First-principles data

1. TaW2MoN4 (P-3m1, no. 164), under biaxial strain of -0.8% in the (0001) plane: DFT (r2SCAN) a-axis length 2.836 Å, c lattice constant 11.64 Å, density 14.35 g/cc, mean nearest-neighbour (NN) spacing 2.182 Å, shortest center-to-vertex distance in the N coordination polyhedron 2.168 Å, longest N–neighbour distance in the first coordination sphere 2.210 Å
2. ordered In0.5Ga0.5Se (R3m, no. 160), at p = 4 GPa: SevenNet-0+D3(BJ) (machine-learned potential) lowest optical phonon frequency at Γ (imaginary shown as negative) 34.62 cm^-1